Simulation summary

When the neutral H interstitial in U2SbN2 in I4/mmm (25-atom cell) is calculated with DFT-PBEsol, the density of states within about 0.4 eV of the Fermi level is 1.528 states/eV per atom, the spin polarisation near the Fermi level is 80.48 %, the net spin moment of the cell is 13.98 μB and the largest spin moment on one atom is 1.157 μB.

When Sn substituting for Pt in L12 MnPt3 in Pm-3m (1 in 24) is calculated with DFT-PBEsol, the density of states within about 0.4 eV of the Fermi level is 0.674 states/eV per atom, the spin polarisation near the Fermi level is 38.95 %, the net spin moment of the cell is 33.91 μB and the largest spin moment on one atom is 3.802 μB.

When InZnPtBa in R3m is calculated with DFT-r2SCAN, the density of states within about 0.4 eV of the Fermi level is 0.510 states/eV per atom.

We ran SCAN+rVV10 on Sn substituting for In in Hf10In3Sb3 in P-62m (1 in 6) and found that its density of states within about 0.4 eV of the Fermi level is 0.605 states/eV per atom.

When NbHf3Sc2N6 in C2/m is calculated with vdW-DF2, the density of states within about 0.4 eV of the Fermi level is 0.266 states/eV per atom.

We ran BEEF-vdW on Pd substituting for Pt in CoPt3Se8 in R-3m (8.33% Pd) and found that its density of states within about 0.4 eV of the Fermi level is 0.404 states/eV per atom.

When Sb substituting for Cr in WCr4Al in F-43m (1 in 16) is calculated with DFT-PBEsol, the density of states within about 0.4 eV of the Fermi level is 0.674 states/eV per atom.

When V substituting for Ta in Ta2PdS6 in C2/m (16.7% V) is calculated with r²SCAN+D3(BJ), the density of states within about 0.4 eV of the Fermi level is 0.140 states/eV per atom.

We ran HISS on InCuNi4 in F-43m (remark: not the ground state; doubtful) and found that its density of states within about 0.4 eV of the Fermi level is 0.551 states/eV per atom.

When Sc2CoGa in Fm-3m is calculated with DFT-PBEsol (remark: not the ground state), the density of states within about 0.4 eV of the Fermi level is 0.656 states/eV per atom, the spin polarisation near the Fermi level is 0.46 % and the largest spin moment on one atom is 0.338 μB.

When a neutral Zn-on-Ga antisite (5-fold site) in Ga3Zn4Sr2Ge in C222 (30-atom cell) is calculated with DFT-PBEsol, the density of states within about 0.4 eV of the Fermi level is 0.374 states/eV per atom.

We ran r²SCAN+SOC on Sn-site Sc in zeta′-SnAu5 (1 in 4) and found that its density of states within about 0.4 eV of the Fermi level is 0.303 states/eV per atom.